DFT results

compound & symmetry & system & method & remark & result \\
\hline
alpha-Al2O3 & R-3c & interstitial C, net spin 0 μB at charge +4 and 1 μB at charge +3, in a metastable form at charge +3 & HSE06 & the same atoms are lower as another defect; an unsure charge correction; from an extrapolated curve; such barriers missed their lab check, and real ones can be far lower & classical electron-capture energy barrier from the crossing of the configuration-coordinate curves, initial charge +4 0.06 eV; Marcus electron-capture barrier, q = +4 0.02 eV; non-radiative hole-capture barrier by Marcus theory, starting from charge state +3 2.27 eV \\
amorphous oxide with a metal composition of In:Ga:Zn = 1:3:6 & - & Ga atom (bonded to 4 O at 1.82 to 1.87 Å), defect-free, quenched sample 1 & LAK on r2SCAN geometries & such values missed their lab check; a learned potential made the glass & ⁷¹Ga NMR quadrupolar coupling parameter C_Q 23.8 MHz \\
Mo(CO)6/Si(111):CH3, with each top-layer Si bonded to a single CH3 & - & molecular adsorption, coverage 0.87 nm⁻² & RPBE-D3//r2SCAN+rVV10 & not checked against measurements & adsorption energy (negative if bound) -0.32 eV \\
AlCpI2 adsorbed on Al-terminated γ-TiAl(110) & - & - & rev-vdW-DF2 & this method missed its lab check on binding energies; some starts fell apart, so it may be short-lived & ΔG of adsorption at 200 °C and a pressure of 10 Pa, harmonic adsorbate model -0.57 eV; ΔG of adsorption at 300 °C and a pressure of 10 Pa, harmonic adsorbate model -0.30 eV; ΔG of adsorption at 400 °C and a pressure of 10 Pa, harmonic adsorbate model -0.03 eV \\
gas-phase dissociation TiCl3(OtBu) → TiCl3 + OtBu & - & - & r2SCAN-D4//ωB97X-D3(BJ) & not checked against measurements & bond dissociation energy (BDE) at 0 K 4.36 eV \\
BN & No. 216 & Mn_B at the (111) intrinsic stacking fault, charge -1 & HSE06 on r2SCAN geometries & not checked against measurements & dopant segregation energy at the site closest to the fault plane, taken from the side of the polar fault with the lower dopant energy, negative values meaning segregation is favored -0.340 eV \\
gas-phase reaction WO(OiPr)4 → W(O)H(OiPr)3 + Me2CO & - & - & PBE0-D3(BJ) & not checked against measurements & one-step activation enthalpy at 298 K 180.3 kJ/mol; molar entropy of activation for one step at 298 K and 1 bar -8 J/(mol K) \\
isolated neutral Mo–Mo atom pair & - & lowest electronic state found, classical scattering by the repulsive part of the potential, by centre-of-mass energy & scalar-relativistic CCSD(T) & not checked against measurements; less sure, as one determinant describes the pair poorly & MTCS at 100 eV 4.34 Å²; MTCS at 300 eV 2.96 Å²; MTCS at 1000 eV 1.74 Å²; MTCS at 3000 eV 0.918 Å² \\
HCHO adsorbed on Si-terminated MnP-type RhSi(011) (axes b < a < c) & - & - & rev-vdW-DF2 & - & shortest interfacial C–Rh bond, adsorbate C to surface Rh 2.18 angstrom; shortest interfacial C–Si bond, adsorbate C to surface Si 2.38 angstrom; shortest interfacial O–Si bond, adsorbate O to surface Si 1.68 angstrom; maximum C–H bond distance in the adsorbate 1.11 angstrom; intramolecular C–O bond length of the adsorbed species 1.43 angstrom \\
the gas-phase reaction InF → In + F & - & - & ωB97M(2)//PBE0-D3(BJ) & not checked against measurements; spin-orbit coupling is treated only roughly & BDE at 298 K 520.6 kJ/mol \\
fluorinated bixbyite Y2O3(111), with 3.1 F per nm² & - & reaction Y* + 3 F* + 3 CH4(g) → Y vacancy + Y(CH3)3(g) + 3 HF(g) at a top Y atom (originally bonded to 3 O and 3 F), 1.94 nm² cell & rev-vdW-DF2//r2SCAN+rVV10 & r2SCAN+rVV10 missed its lab check on which materials etch & overall energy of reaction per atom etched 15.98 eV \\
Sn(iPr)(NMe2)3 adsorbed on α-cristobalite SiO2(101) with 4.9 single silanols per nm² & - & coverage 0.61 per nm², reacted: SnC9H27N3 (with H2 from the surface, on O) & HSE06-D3//r2SCAN+rVV10 & the same calculation in r2SCAN+rVV10 missed its lab check; other products may be lower & energy change on reactive adsorption of the gas-phase molecule (negative if exothermic) -1.88 eV \\